Calculated properties

1. Ni1 P1 Ta1 in Pnma: DFT (PBE) E_f -0.76 eV atom⁻¹
2. ordered Na0.5Li0.5Cl in R-3m: DFT (PBE) calculated E_g 5.45 eV
3. Ca1 O3 Sn2 in P4/nmm, constrained to the PbSn2O3 lattice: DFT (LDA) average DOS within approximately ±0.4 eV of the Fermi level 0.168 states/eV per atom
4. C2 Nb2 Sr1 in P2/m, -1% biaxial strain parallel to (001): DFT (r2SCAN) lattice parameter along the a axis 4.983 Å, b-axis length 3.236 Å, c-axis lattice parameter 5.818 Å, density 5.692 g/cc, average nearest-neighbor distance ⟨d_NN⟩ 2.219 Å, shortest center-to-vertex distance in the Sr coordination polyhedron 2.909 Å
5. Ge3 Mn1 S2 Se2 in Imm2, -1.5% biaxial strain parallel to (001): DFT (PBE) maximum spin magnetic moment on a single atom 4.299 μ_B, elastic strain energy 5.062 meV atom⁻¹, mean in-plane stress σ_∥ (positive = tensile) -2.559 GPa
6. Heusler TiFe2Sn in Fm-3m, -1.5% biaxial strain in the (001) plane: DFT (LDA) lowest Γ-point phonon frequency excluding acoustic modes (imaginary reported as negative) 232.3 cm-1
7. K1 O6 Sc1 Ta1 Y1 in P4mm: DFT (LDA) (remark: doubtful) directionally averaged hole effective mass (harmonic mean) 1.775 m₀
8. Ba1 Li2 O7 V2 in Cmcm: PBE+U E_f -2.52 eV atom⁻¹
9. Mo4 S6 Se1 Te1, 2D sheet: hybrid DFT (HSE06) (remark: doubtful) E_vac − E_CBM 4.23 eV
10. Ba1 O6 Pb1 Ti2 in Amm2, 9 GPa: DFT (PBEsol) electron effective mass m* 0.62 m₀
11. Eu6Zn15Al8Si in Fm-3m: PBE+U E_f -0.16 eV atom⁻¹
12. Mg1 O8 Sn6 Zn1, 2D sheet, strained +4% along both in-plane axes: hybrid DFT (HSE06) calculated lowest direct bandgap 3.472 eV
13. Cd1 N1 Sb1 Sn1 in P3m1: PET-OMat-S (machine-learned potential) E_f 0.35 eV atom⁻¹
14. NbP in I41md, +1% biaxial strain in the (100) plane: PET-MAD-S 1.6 (machine-learned potential) volume 16.2 Å³ per atom
15. Al1 B4 Ga3 N4 P4 in P-6m2, +2% biaxial strain parallel to (0001): PET-OMat-S+D3(BJ) (machine-learned potential) elastic strain energy 19.55 meV atom⁻¹, mean in-plane stress σ_∥ (positive = tensile) 10.34 GPa
16. ordered Zr0.5Ti0.5As in P3m1, P3m1-ordered, unlike-pair fraction 32%: PET-OMat-S (machine-learned potential) shear modulus (VRH average) 65.49 GPa, VRH Young's modulus 165.4 GPa, maximum zone-centre vibrational frequency of the computational cell 285.2 cm-1, energy difference ΔE with respect to the P-6m2 arrangement having 27% dissimilar-atom pairs 3.289 meV atom⁻¹